Simulation summary

crystal & symmetry & functional & remark & result \\
\hline
L21 Ni$_2$TiIn (110) surface & - & RPBE & - & DFT (RPBE) adsorption energy for H* -0.68 eV; ΔE$_{ads}$(OH) at the RPBE level -1.081 eV; RPBE adsorption energy of H relative to that of OH 0.40 eV \\
Ga2 Sm1 Zn2 (001) surface & I4/mmm, #139 & DFT-r2SCAN & on (001), C next to Sm, H to Ga and Sm & DFT-r2SCAN reaction barrier for CH$_4$ dissociation starting from the free molecule and clean surface 0.814 eV; r2SCAN E$_{act}$ for CH$_4$_ads dissociation 1.08 eV; energy of the CH$_4$ dissociation transition state with the r2SCAN functional 0.81 eV; r2SCAN final-state (FS) energy of CH$_4$ split into neighbouring adsorbates 0.13 eV \\
Bi1 Ru1 Sb14 Te24 & Cm, #8 & r2SCAN+rVV10 & - & K$_0$ 32 GPa \\
As2 Cd1 (110) surface & I4$_1$22, #98 & band alignment (HSE06, as a correction to r2SCAN+rVV10) & about 0.7 eV more on a face of like energy & depth of the valence band edge below the water oxidation level at pH 7 with the HSE06 hybrid functional -0.74 eV \\